DFT results

Calculations on Mn6Fe2Co in Immm with MEAM (force field) yield a V/N of 12.0 Å³/atom.
With MACE-MPA-0 (machine-learned potential), we obtain for a neutral lutetium vacancy (VLu) in a sheet of LuH2Br (32 atoms per supercell, pure elements as reference) a defect formation enthalpy ΔH_f of 4.53 eV.
With HSE06, we obtain for a tungsten-for-ruthenium substitution (WRu) in RuB2 in Pmmn (1/8 substitution) a DOS within ~0.4 eV of E_F of 0.136 states/eV per atom.
Calculations on CaLa4Te5 in I4/mmm with PET-MAD-S 1.6 (machine-learned potential) yield a lowest zone-centre optic mode frequency (negative when imaginary) of 21.31 cm⁻¹.
With SOGGA11, we obtain for neutral interstitial phosphorus (P_i) in InGa5Al2P8 in Pm (32 atoms per supercell, pure elements as reference) (remark: doubtful: it includes the strain energy of another functional's geometry) a defect formation enthalpy ΔH_f of 3.08 eV.
With r²SCAN, we obtain for Fe2GeO5 (001) in Cmcm (thickness t = 9.4 Å) a net magnetic moment μ of 1.01 μ_B/atom.
With HSE06, we obtain for Y substituting for Ba in BaTiO3 in Amm2 (1 in 8) a calculated maximum gap around the Fermi energy of 3.573 eV and a calculated HOMO-LUMO gap of 0.000 eV. When undoped BaTiO3 (perovskite, P4mm) is measured, the band gap is 3.3 eV (approximate).
With LDA, we obtain for Pt2In3 in C2/m a DOS within ~0.4 eV of E_F of 0.259 states/eV per atom.
Calculations on CuAuB2S4 in P1 with LDA (remark: doubtful: it includes the strain energy of another functional's geometry) yield an excess enthalpy over a mechanical mixture of P21 CuBS2 and P21 AuBS2 of 10.13 meV per atom.
Calculations on the (10-10) surface of FePt3 in P63/mmc (9.5 Å film) with HSE06 yield a DOS within ~0.2 eV of E_F of 0.369 states/eV per atom, a degree of spin polarisation around E_F of -40.95 % and a largest local magnetic moment (spin contribution) of 3.808 μB.
Calculations on a copper-for-gold substitution (CuAu) in Pd2AuZn in P4/mmm (1/8 substitution) with r²SCAN yield a lattice parameter a of 2.952 Å, a lattice constant c of 6.840 Å, an avg. dopant–NN distance (12 neighbors) of 2.828 Å and a lattice volume change on a per-atom basis of -1.041 %.
Calculations on As substituting for S (site 1 of 4) in ZrTaMo2S8 in P-6m2 (1 in 32) with r2SCAN+D3(BJ) yield a lattice parameter a of 3.292 Å, a lattice constant c of 24.72 Å, an avg. dopant–NN distance (3 neighbors) of 2.748 Å and a lattice volume change on a per-atom basis of 0.050 %.
With PET-OMat-S (machine-learned potential), we obtain for La4AuBr5 in C2/m a V/N of 35.2 Å³/atom.
Calculations on a (110) slab of Y2RuCo (approximately 7 Å thick, with Pt on the outermost Co sites) with r²SCAN (remark: doubtful) yield a workfunction of 3.58 eV.
With SevenNet-l3i5 (machine-learned potential), we obtain for a sheet of HfTe5 in Cm (1 layer) (remark: doubtful: it includes the strain energy of another functional's geometry) a formation energy per atom of -0.43 eV/atom.
With PBEsol, we obtain for Mo substituting for Os in GdOs2Si2 in I4/mmm (1 in 10) a lattice parameter a of 4.107 Å, a lattice constant c of 9.866 Å, an avg. dopant–NN distance (4 neighbors) of 2.477 Å and a lattice volume change on a per-atom basis of 0.569 %.
With r²SCAN, we obtain for a neutral Sb vacancy (4-fold site) in RbMg4Sb3 in P4/mmm (32-atom cell) an avg. 1NN radial relaxation around the defect (+ outward, − inward) of -0.121 Å and a maximum host-atom displacement Δr_max of 0.128 Å.
With HSE06, we obtain for the (001) surface of BaAuGa in P213 (10.4 Å film) a DOS within ~0.2 eV of E_F of 0.434 states/eV per atom.
With r²SCAN, we obtain for HfAgCuIn in F-43m a lattice parameter a of 6.552 Å, a crystallographic density D_x of 10.98 g cm⁻³, an average nearest-neighbor distance of 2.837 Å and a minimum distance between any two atoms of 2.837 Å.
With r²SCAN, we obtain for SrMo8C9 in R3m (far configuration) a lattice parameter a of 8.981 Å, a lattice constant c of 17.06 Å and a d_min(Sr–Sr) of 5.185 Å.
With MACE-MPA-0 (machine-learned potential), we obtain for Y3LuN2Bi2 in Imma a polycrystalline shear modulus in the Voigt-Reuss-Hill approximation of 31.85 GPa, an E_Hill of 83.27 GPa, a maximum phonon frequency at Γ (simulation cell) of 504.9 cm⁻¹, an excess enthalpy over a mechanical mixture of P4/nmm Y2NBi and P4/nmm Lu2NBi of 18.29 meV per atom, a Hill-averaged Poisson ratio of 0.307 and a polycrystalline longitudinal elastic wave velocity v_l of 3.784 km s⁻¹.
With LDA, we obtain for a neutral sulfur antisite on the germanium site (SGe) (6-fold site) in Ge2Sb4STe7 in Cm (42 atoms per supercell, pure elements as reference) (remark: doubtful: it includes the strain energy of another functional's geometry) a defect formation enthalpy ΔH_f of 0.89 eV.
Calculations on SnGe4Si (100) in I-4m2 (H-passivated thin film, t = 6.1 Å) with MS1 yield a CBM depth below vacuum of 3.23 eV.
With r²SCAN, we obtain for a neutral indium antisite on the bismuth site (InBi) in Ag4InBi in F-43m (24 atoms per supercell, pure elements as reference) (remark: doubtful) a defect formation enthalpy ΔH_f of 0.00 eV.
With r²SCAN, we obtain for a tungsten-for-scandium substitution (WSc) (site 2 of 2) in Sc4ZnC2Bi in P-6m2 (1/16 substitution) a DOS within ~0.4 eV of E_F of 0.528 states/eV per atom.
With BEEF-vdW, we obtain for an atomically thin sheet of In2Sb4Se4Te5 (remark: doubtful) an E_vac − E_VBM of 5.35 eV.
With vdW-DF-cx, we obtain for a neutral antimony antisite on the bismuth site (SbBi) in Ca4Bi2Sb in I-42d (28 atoms per supercell) a DOS within ~0.4 eV of E_F of 0.614 states/eV per atom.
With r²SCAN, we obtain for a sulfur-for-oxygen substitution (SO) (site 3 of 4) in ordered Mg0.25Zn0.75O in Pmc2_1 (1/16 substitution) a lattice parameter a of 3.282 Å, a cell parameter along the b axis of 11.36 Å, a lattice constant c of 5.246 Å, an avg. dopant–NN distance (4 neighbors) of 2.257 Å and a lattice volume change on a per-atom basis of 3.495 %.
With rev-vdW-DF2, we obtain for ordered Ge2.5Si1.5C (100) in Imm2 (thickness t = 7.2 Å) a workfunction of 4.69 eV.
With HSE06, we obtain for the (11-20) surface of RuB in P-6m2 (8.5 Å film) (remark: doubtful: it includes the strain energy of another functional's geometry) a surface formation energy of 3.14 J m-2.
With LDA, we obtain for a neutral bismuth vacancy (VBi) (site 1 of 2) in parkerite-type Ni3Bi2Se2 (28 atoms per supercell) a DOS within ~0.4 eV of E_F of 0.458 states/eV per atom.
With r2SCAN+D4, we obtain for CuSO4 in P21/m (remark: not the ground state) an electron band mass of 3.81 m₀.